First-principles data

Formula & System & Method & Remark & Result \\
\hline
α-cristobalite SiO2(101) slab terminated by 4.9 single Si–OH groups per nm² of surface & etch step (*CH2)SiF(CH3)2 + HF(g) + NH3(g) → *CH3 + NH3(g) + SiF2(CH3)2(g) (HF breaking the last Si-C back bond, with NH3 as the proton's relay), 1.63 nm² slab model & rev-vdW-DF2//r2SCAN+rVV10 & r2SCAN+rVV10 missed its lab check on barriers; a higher saddle may lie on the way & activation barrier (from the adsorbed state) 1.67 eV; transition-state energy (relative to the separated reactants) 0.11 eV; reverse barrier (from the adsorbed products) 2.24 eV; overall barrier (largest rise from any state to a later one, desorption included) 1.67 eV \\
clean InP(111)A-(2×2) surface & reaction H2S(g) → SH* + H* (dissociative adsorption; SH goes to the In atom and H to the P atom) at two bonded surface atoms (bare In and bare P), lateral cell area of 1.80 nm² & HSE06-D3(BJ)//r2SCAN+rVV10 & r2SCAN+rVV10 missed its lab check on barriers & activation barrier (from the adsorbed state) 0.49 eV; transition-state energy (relative to the separated reactants) 0.01 eV; reverse barrier 1.09 eV \\
clean TiN(100) & reaction SiCl3* → SiCl2* + Cl* (further dissociation; following Si2Cl6 → SiCl3* + SiCl3*; the grafted Si is bonded to no atom of the surface; SiCl3 = trichlorosilyl), lateral cell area of 1.16 nm² & r2SCAN+rVV10 & not checked against measurements; its electronic state is in doubt & activation barrier 0.78 eV; reverse barrier 0.80 eV \\
2×1 dimer-reconstructed diamond(100) surface, one F per dimer atom & etch step (*C)2(*CF)CF + F(g) → (*C)2CF2 + *CF• (F• breaking the C-C dimer bond), A = 1.01 nm² per surface cell & HSE06-D3(BJ)//r2SCAN+rVV10 & this method missed its lab check on barriers; semilocal DFT tends to lower or remove radicals' barriers & activation barrier (from the adsorbed state) 2.82 eV; transition-state energy (relative to the separated reactants) 2.80 eV; reverse barrier 1.30 eV \\
vitreous SnO2 & reaction Sn-O + NH3 → Sn-NH2 + H-O of one molecule with one Sn-O bond, breaking one 2.05 Å bond, chosen for its low saddle-point energy, between an attacked Sn with 5 O ligands and a leaving O linking 3 Sn at 106° and 126° to the bond & r2SCAN on r2SCAN+rVV10 geometries & barely checked against measurements; a learned potential made the glass; other bonds change too; probably about 0.2 eV too low, to judge by coupled cluster on molecules; the search is unsure in glasses with a metal; includes the molecule's move from another atom, where it may react more easily; the attacked bond doesn't fully break & activation barrier (from the molecule's lowest state beside the bond) 0.48 eV \\
hydroxylated monoclinic HfO2(-111), with 2.3 terminal OH and 2.3 bridging OH per nm² & reaction O-H* + GeCl4 → O-GeCl3* + HCl (first ligand exchange), 1.31 nm² cell & rev-vdW-DF2//r2SCAN+rVV10 & r2SCAN+rVV10 missed its lab check on barriers; other bonds change too; the saddle may be that of another motion & activation barrier (from an intermediate) 0.99 eV; transition-state energy (relative to the separated reactants) -0.73 eV; reverse barrier (from an intermediate) 0.66 eV \\
Si0.5Ge0.5(100), with OH on each dimer's Si and H on its Ge, on alternate sides of the row & etch step (*Ge)2(*GeH)Si(OH) + HF(g) + HF(g) → (*Ge)2(*GeH)SiF + HF(g) + H2O(g) (HF replacing OH, with a second HF as the proton's relay), at the Si that starts bonded to O at 1.66, Ge at 2.39, Ge at 2.39 and Ge at 2.46 Å, whose 1.66 Å bond breaks, 1.22 nm² cell & HSE06-D3(BJ)//r2SCAN+rVV10 with a CCSD(T) cluster correction & r2SCAN+rVV10 missed its lab check on barriers; one random arrangement of the alloy & activation barrier (from the adsorbed state) 1.25 eV; overall barrier (largest rise from any state to a later one, desorption included) 1.25 eV \\
hydroxylated bixbyite In2O3(111), with 3.4 bridging OH per nm² & reaction O-H* + InMe2Cl → O-InMeCl* + CH4 (first ligand exchange), 1.78 nm² cell & rev-vdW-DF2//r2SCAN+rVV10 & r2SCAN+rVV10 missed its lab check on barriers; a higher saddle may lie on the way & activation barrier (from the adsorbed state) 1.21 eV; transition-state energy (relative to the separated reactants) -0.55 eV; reverse barrier (from the adsorbed products) 1.48 eV \\
otherwise H-terminated Si(110) & reaction Ga(CH3)2* + H* → GaCH3* + CH4(g) (elimination from an adsorbed fragment; the group's CH3 leaves with the other site's H, and its Ga atom bonds to that site) at two bonded surface atoms (Si-Ga(CH3)2 and Si-H), lateral cell size 1.25 nm² & HSE06-D3(BJ)//r2SCAN+rVV10 with a ωB97M-V cluster correction & not checked against measurements & activation barrier 2.37 eV; reverse barrier (from the adsorbed products) 1.35 eV \\
otherwise clean GaN(10-10) surface & reaction SiH3* → SiH2* + H* (decomposition of an adsorbed fragment; the group's H moves to a surface Ga atom that is three or more bonds from its site, and its Si atom bonds to a surface N atom that is two bonds from its site) at two bonded surface atoms (Ga-H and N-SiH3), lateral cell area of 1.32 nm² & rev-vdW-DF2//r2SCAN+rVV10 & r2SCAN+rVV10 missed its lab check on barriers & activation barrier 1.21 eV; reverse barrier 0.60 eV \\
otherwise clean AlN(10-10) surface & reaction NH2* + H* → NH* + H2(g) (elimination from an adsorbed fragment; the group's H leaves with the other site's H) at two bonded surface atoms (Al-NH2 and N-H), lateral cell area of 1.23 nm² & rev-vdW-DF2//r2SCAN+rVV10 & not checked against measurements; a structure isn't fully relaxed; the surface rearranged as it relaxed & activation barrier (from the start of the path) 5.19 eV \\
β-Si3N4(0001) surface without terminating groups & etch step *Si + *NH2 + HBr(g) → *Si-Br + NH3(g) (HBr turning NH2 into NH3; once the site has reacted with 2 HBr), 1.50 nm² slab model & RPBE//r2SCAN+rVV10 & not checked against measurements; the surface is metastable, as it has a lower form & activation barrier (from the adsorbed state) 0.68 eV; transition-state energy (relative to the separated reactants) 0.46 eV; reverse barrier (from the adsorbed products) 1.92 eV \\
uncovered Cu(111) surface & reaction W(CO)5* → W(CO)4* + CO* (further dissociation; following W(CO)6 → W(CO)5* + CO*; the grafted W is bonded to four Cu of the surface), lateral cell area of 0.88 nm² & RPBE//r2SCAN+rVV10 & not checked against measurements & activation barrier 0.81 eV; reverse barrier 0.24 eV \\
(2×1)-reconstructed Ge(100) surface with one OH/H pair on every dimer and all OH on the same side of the row & etch step (*Ge)2(*GeH)Ge(OH) + HF(g) + HF(g) → (*Ge)(*GeH)GeF(OH) + *GeH + HF(g) (HF breaking the Ge-Ge back bond, with a second HF as the proton's relay), at the Ge whose 2.44 Å bond ruptures, initially bound to O at 1.80 Å and to Ge at 2.44, 2.45 and 2.52 Å, lateral cell area 1.28 nm² & HSE06-D3(BJ)//r2SCAN+rVV10 with a ωB97M-V cluster correction & r2SCAN+rVV10 missed its lab check on barriers; the relay never takes the proton & activation barrier (from the adsorbed state) 2.22 eV; transition-state energy (relative to the separated reactants) 0.68 eV; reverse barrier (from the adsorbed products) 1.27 eV \\
beta-ZrF4 (-111) & ligand transfer F* + HCOOH → HCOO* + HF, which hands HCOO to a top Zr atom (originally bonded to 6 F), A = 1.80 nm² per surface cell & RPBE//r2SCAN+rVV10 & r2SCAN+rVV10 missed its lab check on barriers; the barrier may be largely the molecule's release from another site; the saddle may be that of another motion & activation barrier (from the adsorbed state) 1.04 eV; transition-state energy (relative to the separated reactants) 0.84 eV; reverse barrier (from the adsorbed products) -0.06 eV \\
hydroxylated anatase TiO2(001) with 4.7×10¹⁴ cm⁻² terminal OH groups & reaction O-H* + AlMe2(OiPr) → O-AlMe(OiPr)* + CH4 (first ligand exchange), lateral cell area of 1.28 nm² & ωB97M-V//r2SCAN+rVV10 & r2SCAN+rVV10 missed its lab check on barriers; a barrierless path may exist & activation barrier (from the adsorbed state) 0.92 eV; transition-state energy (relative to the separated reactants) -1.40 eV; reverse barrier (from the adsorbed products) 1.80 eV \\
hydroxylated (010) surface of β-Ga2O3 with terminal and bridging OH densities of 5.8 and 5.8 nm⁻², respectively & reaction O-InMe(dmp)* + H2O → O-In(OH)(dmp)* + CH4 (co-reactant's ligand exchange; following O-H* + InMe2(dmp) → O-InMe(dmp)* + CH4; the grafted In is bonded to two OH of the surface; dmp = 3-dimethylaminopropyl), lateral cell area of 1.37 nm² & RPBE//r2SCAN+rVV10 & r2SCAN+rVV10 missed its lab check on barriers; a higher saddle may lie on the way; the barrier may be largely the molecule's release from another site & activation barrier (from the adsorbed state) 1.49 eV; transition-state energy (relative to the separated reactants) 1.39 eV; reverse barrier (from the adsorbed products) 1.82 eV \\
clean GaAs(110) surface & etch step PF3(g) → F (on 1 Ga) + PF2 (on 1 As) (PF3 breaking its P-F bond), 1.35 nm² slab model & RPBE//r2SCAN+rVV10 & not checked against measurements & activation barrier (from the adsorbed state) 0.78 eV; transition-state energy (relative to the separated reactants) 0.94 eV; reverse barrier 0.44 eV; overall barrier (largest rise from any state to a later one) 0.94 eV \\
vitreous MgSiO3 & reaction Mg-O + NH3 → Mg-NH2 + H-O of one molecule with one Mg-O bond, at a representative 2.19 Å Mg–O bond, with the attacked Mg coordinated by 6 O, and the leaving O by 1 Si and 3 Mg at 90°, 90° and 99° to that bond & r2SCAN on r2SCAN+rVV10 geometries & barely checked against measurements; a learned potential made the glass; other bonds change too; probably about 0.2 eV too low, to judge by coupled cluster on molecules; the search is unsure in glasses with a metal; includes the molecule's move from another atom, where it may react more easily; leaves out any barrier to the bond's final parting; a higher saddle may lie on the way & activation barrier (from the molecule's lowest state beside the bond) 2.91 eV \\
bare α-Al2O3(1-102) slab & etch step *OH + *OH → *O + H2O(g) (H2O forming from OH and a neighbouring OH; once the site has reacted with 2 HCl), 1.22 nm² slab model & HSE06-D3(BJ)//r2SCAN+rVV10 & not checked against measurements; the initial surface may have a lower form & activation barrier 1.56 eV; reverse barrier (from the adsorbed products) 0.09 eV \\
vitreous GeSe2 & reaction Se-Se + HCl → Se-Cl + H-Se of one molecule with one Se-Se bond, at one 2.34 Å bond picked for a low transition state and for a low product, with the attacked Se bonded to 1 Se and 1 Ge, and the leaving Se to 1 Se and 1 Ge at an angle of 101° to the bond & r2SCAN+rVV10 & barely checked against measurements; a learned potential made the glass; other bonds change too; probably about 0.2 eV too low, to judge by coupled cluster on molecules; the highest of 2 saddles; the attacked bond doesn't fully break & activation barrier (from the molecule's lowest state beside the bond) 1.40 eV \\
otherwise H-terminated Ge(110) & reaction F* + H* → HF(g) (recombinative desorption) at two bonded surface atoms (Ge-F and Sn-H), lateral cell area of 1.36 nm² & RPBE//r2SCAN+rVV10 & r2SCAN+rVV10 missed its lab check on barriers & activation barrier 1.82 eV; reverse barrier (from the adsorbed products) 1.12 eV \\
otherwise clean InAs(110) surface & reaction H2(g) + Cl* → H* + HCl(g) (exchange with a surface group; the molecule's H atom bonds to the surface group's Cl atom, and the rest of the molecule stays on the surface) at a surface In atom, adjacent As-H group, surface supercell of 1.57 nm² & r2SCAN+rVV10 & not checked against measurements; a lower path may exist & activation barrier (from the adsorbed state) 1.68 eV; transition-state energy (relative to the separated reactants) 1.57 eV; reverse barrier (from the adsorbed products) 0.52 eV \\
LiF(100) & ligand transfer F* + SiCl(CH3)3 → Cl* + SiF(CH3)3, which hands Cl to a top Li atom (originally bonded to 5 F), 1.18 nm² cell & RPBE//r2SCAN+rVV10 & r2SCAN+rVV10 missed its lab check on barriers & activation barrier (from the adsorbed state) 1.60 eV; transition-state energy (relative to the separated reactants) 1.85 eV; reverse barrier (from the adsorbed products) 0.74 eV \\
3C-SiC(001) (2×1), H-covered apart from the site & reaction PH3(g) → PH2* + H* (dissociative adsorption) at the two atoms of one dimer (bare Si and bare Si), lateral cell area of 1.52 nm² & HSE06-D3(BJ)//r2SCAN+rVV10 & r2SCAN+rVV10 missed its lab check on barriers & activation barrier (from the adsorbed state) 0.45 eV; transition-state energy (relative to the separated reactants) -0.94 eV; reverse barrier 2.55 eV \\
H-terminated 4H-SiC(000-1) & reaction Cl(g) + H* → HCl(g) (abstraction by a radical) at a surface C atom, lateral cell size 0.98 nm² & r2SCAN+rVV10 & this method missed its lab check on barriers; a state is metallic, and so sensitive to the k-mesh; no saddle was found; the surface has already gained unpaired spins & activation barrier (from the adsorbed state) 0.86 eV \\
pristine wurtzite ZnO(10-10) & etch step SF4(g) → F (on 2 Zn) + SF3 (on 1 O) (SF4 breaking its S-F bond), 1.34 nm² slab model & rev-vdW-DF2//r2SCAN+rVV10 & not checked against measurements; a barrierless path may exist; the path starts from an adduct; the saddle covers only a later part of the step & activation barrier (from the adsorbed state) 0.10 eV; transition-state energy (relative to the separated reactants) -1.22 eV \\
a-SiBCN containing 8 at.% H (Si28B24N54C8H10 cell) & reaction B-C + CH3OH → B-OCH3 + H-C of one molecule with one B-C bond, avg. over 3 typical bond sites & rev-vdW-DF2 on r2SCAN+rVV10 geometries & barely checked against measurements; the glass is a bond-switching model; this glass's gap and easiest reactions may be those of defects; probably about 0.2 eV too low, to judge by coupled cluster on molecules; many such bonds gave no path; at some sites it includes the molecule's move from another atom, where it may react more easily & activation barrier (from the molecule's lowest state beside the bond) 2.70 eV \\
clean Si0.75Ge0.25(001)-(2×1) strained to Si (−1.0%) & reaction Sn (adatom) + Si (top layer) → Sn (top layer) + Si (adatom) (an adatom's exchange into the top layer), lateral cell area of 2.36 nm² & RPBE//r2SCAN+rVV10 & not checked against measurements; a spin crossing wasn't calculated; its electronic state is in doubt; one random arrangement of the alloy & activation barrier (largest rise from a minimum to a saddle) 1.45 eV; reverse barrier (largest rise from a minimum to a saddle) 1.20 eV \\
uncovered Ag(111) surface & reaction H2O → OH* + H* (dissociative adsorption), lateral cell area of 1.15 nm² & RPBE//r2SCAN+rVV10 & r2SCAN+rVV10 missed its lab check on barriers & activation barrier (from the adsorbed state) 1.94 eV; transition-state energy (relative to the separated reactants) 2.00 eV; reverse barrier 0.35 eV; overall barrier (largest rise from any state to a later one) 2.00 eV \\
bare (0001) face of hexagonal-phase La2O3 & etch step *La + *OH + HF(g) → *La-F + H2O(g) (HF turning OH into H2O; once the site has reacted with 1 HF), 1.20 nm² slab model & r2SCAN+rVV10 & not checked against measurements; a barrierless path may exist; a higher saddle may lie on the way; no saddle was found & activation barrier (from the start of the path) 0.82 eV \\
vitreous Zr2Al2O7 & reaction Zr-O + NH3 → Zr-NH2 + H-O of one molecule with one Zr-O bond, at the bond with the lowest TS energy found & PBE0-D3(BJ) on r2SCAN+rVV10 geometries & barely checked against measurements; a learned potential made the glass; probably about 0.2 eV too low, to judge by coupled cluster on molecules; the search is unsure in glasses with a metal; the attacked bond doesn't fully break & activation barrier (from the molecule's lowest state beside the bond) 1.24 eV \\